First-principles data

Task: estimate the r2SCAN+rVV10 result for Cd3BaTe4 (P3_121, trigonal).
Answer: effective hole mass mh* along the direction of largest mass 3.03 m₀, energy separation to the next band at the valence band maximum 0.00 eV, minimum energy separation to the next conduction band for states near the CBM 0.10 eV, minimum energy spacing between the highest and second-highest valence bands near the band edge 0.00 eV, abs(Ec↑ − Ec↓) 0.00 eV and splitting between the spin-up and spin-down valence band maxima 0.00 eV

Task: estimate the r2SCAN+D4 result for LiOH (P4/nmm, tetragonal).
Answer: minimum energy spacing between the highest and second-highest valence bands near the band edge 0.00 eV, lowest hole effective mass in any crystal direction 3.10 m₀, effective hole mass mh* along the direction of largest mass 3.88 m₀, energy separation to the next band at the valence band maximum 0.00 eV, ratio of largest to smallest in-plane hole effective mass 1.0 and hole effective mass along the lightest in-plane direction 3.10 m₀

Task: estimate the r2SCAN result for LiZnI5 (Cm).
Answer: ρ 3.83 g cm⁻³ and cohesive energy 1.99 eV per atom

Task: estimate the the Bethe-Salpeter equation (on r2SCAN's bands) result for SrHI (P4/nmm, tetragonal).
Answer: lowest singlet exciton binding energy from the Bethe–Salpeter equation 0.326 eV

Q: What does r2SCAN+rVV10 give for LiVIrGa (F-43m)?
A: The formation enthalpy is -0.57 eV per atom.

Q: What does the Bethe-Salpeter equation (on r2SCAN's bands) give for Ga2BAs3O12 (C2) (gap: G0W0)?
A: The lowest singlet exciton binding energy from the Bethe–Salpeter equation is 1.162 eV, the energy offset ΔE of the lowest optically bright exciton from the lowest singlet state is 428 meV, the energy of the first non-dark singlet exciton relative to the lowest singlet is 0.000 meV, the total oscillator strength f_tot of the first bright exciton is 0.12 per nm³, the lowest bright exciton oscillator strength for optimally polarised light is 0.4 per nm³ and the energy of the lowest singlet exciton relative to the lowest triplet is 401.1 meV.

Q: What does PBEsol, at 300 K with vibrations give for Ni6Co6CeB6 (R-3m, rhombohedral)?
A: The atomic volume at 300 K with phonon contributions (PBEsol) is 9.78 A^3/atom.

Q: What does r2SCAN+rVV10 give for CsGeTaS5 (P1)?
A: The formation enthalpy is -1.03 eV per atom.